Calculations on a Ga atom (with a share of the trapped electrons; neighbours O at 1.84, 1.89 and 1.92 Å; nearest metal In at 2.62 Å; 3.68 Å from the defect) at interstitial H (charge -1; as a hydroxyl; nearest metals Ga at 2.4 Å, Zn at 2.5 Å, In at 2.5 Å, Zn at 3.0 Å and In at 3.0 Å) in InGaZnO4 in a low-density amorphous state at 4.75 g/cm³ with r²SCAN (remark: such values missed their lab check; a learned potential made the glass; it may ionize in a larger cell; metals trap two of the electrons, and in HSE06 such forms are almost never as stable as charge +1) yield a ⁷¹Ga C_Q of 17.3 MHz and a ηQ of 0.43.